Calculated properties

Task: estimate the r²SCAN result for trigonal ZnSiCl6 (P-3).
Answer: electron effective mass 1.40 electron masses

Task: estimate the PBEsol result for GaAl2 (P-3m1) (-2.4% biaxial strain in the (0001) plane).
Answer: density of states within about 0.2 eV of the Fermi level 0.400 states/eV per atom and energy relative to the unstrained cell 9.568 meV/atom

Q: What does PBE+D3(BJ) give for orthorhombic ReMo2WSe8 (Pmm2) (+1% isotropic strain within the (010) plane)?
A: The volume is 19.9 Å³ per atom.

Q: What does PBE give for cubic SiC (F-43m) (cell parameters taken from GeC)?
A: The mean distance to the nearest neighbour is 1.994 Å and the mean distance from the Si site to its 4 nearest neighbours is 1.994 Å.

Q: What does HSEsol give for TiMn2NbO8 (Cmmm) (on the lattice of TiV2NbO8) (remark: doubtful: differences from other cells or methods may come from unequal k-meshes, smearings or other settings)?
A: The largest spin moment on one atom is 3.021 μB.

Task: estimate the PBEsol result for a 2D sheet of Sc2SeTe2.
Answer: electron affinity 5.06 eV

Task: estimate the PBEsol result for orthorhombic CSi7 (Pmm2).
Answer: density 2.528 g/cm³, mean distance to the nearest neighbour 2.131 Å, lattice constant a 3.614 Å, lattice constant b 7.355 Å, lattice constant c 5.155 Å and mean distance from the C site to its 4 nearest neighbours 1.993 Å

Q: What does r²SCAN give for a sheet of FeTe (remark: doubtful)?
A: The density of states within about 0.2 eV of the Fermi level is 0.557 states/eV per atom and the spin polarisation near the Fermi level is 45.70 %.